Formula	Symmetry	System	Functional	Compression modulus [GPa]
AlCo2Si2	Cmcm	-	DFT (r2SCAN)	192
KMoO6V	P21	-	r2SCAN+rVV10	57
CsAuBiAs	Cmc21	-	r2SCAN+rVV10	23
lithium hexafluoroarsenate(V) (LiAsF6)	R-3	-	r2SCAN+rVV10	29
In2O6RbSb	C2/m	-	DFT (r2SCAN)	53
rutile tungsten(IV) oxide	-	nonmagnetic calculation	DFT (PBE)	289
Be2EuGe2Li3	R-3m	-	r2SCAN+rVV10	47
Li3CoCr3O8	R-3m	-	r2SCAN+U	123